rhombohedral lanthanum iron aluminum germanide (LaFeAl4Ge2) (R-3m, no. 166) / SevenNet-l3i5 (machine-learned potential) / formation enthalpy -0.40 eV per atom
orthorhombic strontium niobium sulfide (Sr2Nb2S7) (Cmc21, no. 36) / MACE-MPA-0 (machine-learned potential) (remark: doubtful: it relaxed to a cell whose proportions differ from the given one's by over 8%) / formation enthalpy -1.26 eV per atom
tetragonal Cd-Ni-Ga compound CdNi2Ga (P4/mmm, no. 123) / HSE06 hybrid DFT / formation enthalpy -0.26 eV per atom
monoclinic Cu2ZnSnS2TeSe (Cm, no. 8) / MACE-MPA-0 (machine-learned potential) / formation enthalpy -0.37 eV per atom
TaPt (P4/nmm) / MS-PBEl / formation enthalpy -0.65 eV per atom
Rb2H2Te (C2/c) / AM05 (remark: doubtful: it includes the strain energy of another functional's geometry) / formation enthalpy -0.57 eV per atom
hexagonal hafnium palladium germanide (HfPdGe) (P63mc, no. 186) / r2SCAN meta-GGA / formation enthalpy -0.78 eV per atom
CaAuMnSi2 (I-4m2) / optB88-vdW / formation enthalpy -0.41 eV per atom
monoclinic V2S3Se (Pm, no. 6) / r2SCAN+rVV10 / formation enthalpy -1.05 eV per atom
MgSbS (Pmn21) / HSE06 hybrid DFT (remark: doubtful: it includes the strain energy of another functional's geometry) / formation enthalpy -0.63 eV per atom
tetragonal tantalum vanadium carbide (Ta2VC3) (P4/mmm, no. 123) / PET-OMat-S (machine-learned potential) / formation enthalpy -0.55 eV per atom
BaWS4 (I41/a) / AM05 (remark: doubtful: it includes the strain energy of another functional's geometry) / formation enthalpy -0.93 eV per atom
Ge5Si3 (Cm) / HSE06 hybrid DFT / formation enthalpy 0.02 eV per atom
rhombohedral Ag2TlPBr6 (R-3, no. 148) / DFT (PBEsol) / formation enthalpy -0.49 eV per atom
trigonal calcium copper selenide (CaCu2Se2) (P-3m1, no. 164) / r2SCAN meta-GGA / formation enthalpy -0.97 eV per atom
rhombohedral cadmium zinc selenide (Cd3ZnSe4) (R3m, no. 160) / r2SCAN meta-GGA / formation enthalpy -0.76 eV per atom
tetragonal W-Ir-Rh compound W2IrRh (I4/mmm, no. 139) / DFT (PBEsol) / formation enthalpy -0.25 eV per atom
monoclinic Ba4Sb3AsO14 (C2/m, no. 12) / r2SCAN meta-GGA / formation enthalpy -2.17 eV per atom
rhombohedral sodium strontium lithium chloride (NaSr2LiCl6) (R3, no. 146) / TPSS (remark: doubtful: it includes the strain energy of another functional's geometry) / formation enthalpy -2.25 eV per atom
tetragonal W-Ru compound W4Ru (I4/m, no. 87) / PET-OMAD-S (machine-learned potential) / formation enthalpy 0.11 eV per atom
rhombohedral gadolinium rhodium hydride (GdRhH6) (R-3m, no. 166) / r2SCAN meta-GGA / formation enthalpy -0.45 eV per atom
PtCu2Al (P2/m) / r2SCAN-L (remark: doubtful: it includes the strain energy of another functional's geometry) / formation enthalpy -0.40 eV per atom
rhombohedral gold silver silicide (Au2AgSi) (R-3m, no. 166) / BEEF-vdW / formation enthalpy 0.12 eV per atom
rhombohedral Mg2Zn3Se4Te (R3m, no. 160) / DFT-LDA (remark: doubtful: it includes the strain energy of another functional's geometry) / formation enthalpy -0.76 eV per atom